Simulation summary

Crystal & System & Theory & Remark & Result \\
\hline
amorphous InGaZnO4 quenched at 3 K/ps & Ga atom (neighbours O at 1.87, 1.88, 1.89, 1.96 and 1.98 Å; nearest metal Zn at 2.82 Å; 4.97 Å from the defect) at an O vacancy (charge +1; the missing O was bonded to 2 Ga and 2 Zn; nearest metals Ga at 1.8 Å, Zn at 2.0 Å, Zn at 2.3 Å, Ga at 2.4 Å and Ga at 3.6 Å) & LAK on r2SCAN geometries & not checked against measurements; a learned potential made the glass; the isotropic part lacks core polarization; this form is never the stable one in HSE06 & isotropic hyperfine parameter for ⁶⁹Ga 59.4 MHz; ⁶⁹Ga principal HFCC (smallest in magnitude) 55.3 MHz; principal ⁶⁹Ga hyperfine coupling constant of intermediate magnitude 55.9 MHz; largest-magnitude principal value of the ⁶⁹Ga hyperfine tensor 67.0 MHz \\
phosphorus-doped oxide (PSG) with 1 P per 8 Si (Si32P4O74 cell) & reaction P-O + H2 → P-H + H-O of one molecule with one P-O bond, one representative bond, r = 1.57 Å, attacked atom P (neighbors O ×4), leaving atom O (neighbors P ×1, Si ×1, bond angle 153°) & PBE0-D3(BJ) on r2SCAN+rVV10 geometries & not checked against measurements; the glass is a bond-switching model & initial-state energy (molecule next to the bond) referenced to the free gas and the bare glass -0.15 eV \\
reaction of Y(OH)2(H2O)–OY(OH)2(H2O) (model compound for Y2O3) with HF and the H3O⁺ ion that cleaves the Y–O linkage in water & 3 extra explicit H2O, [preassociated etchant] = 1 M, via initial coordination of the entering group to the metal & ωB97M-V/C-PCM//B3LYP-D4 & this method missed its lab check; the change with temperature is unreliable; rough, as its top isn't a saddle; the metal has fewer neighbors than in many solids, so may react far more easily than its film; the metal may hold too few waters; ωB97M-V's barriers on metals are below measured ones; forms with a further bridge, which can be much lower, were left out & log10 of the reaction rate per bond in 1/s from the Eyring equation at 80 °C with the preassociated etchant complex at 1 M 2.6 \\
gas-phase dissociative electron attachment e⁻ + CF2=C=CF2 → C3F3⁻ + F & parent molecule: tetrafluoroallene & B2GP-PLYP-D3(BJ)//ωB97X-D3(BJ) & not checked against measurements & thermodynamic energy threshold E_thr at 0 K 2.95 eV \\